In experiments on ZnAl2S4 (spinel, Fd-3m), the band gap is 3.42 eV. DFT (r2SCAN) predicts that ZnAl2S4 (R3) has a calculated Eg of 3.08 eV.
r²SCAN+rVV10 gives Pt2Ga2Te5 (P-3m1) a calculated Eg of 0.00 eV.
DFT (r2SCAN) gives Ba3HfSe5 (P4/mbm) a calculated Eg of 1.38 eV.
hybrid DFT (HSE06) predicts that manganese diselenide (Pnnm) has a calculated Eg of 0.43 eV.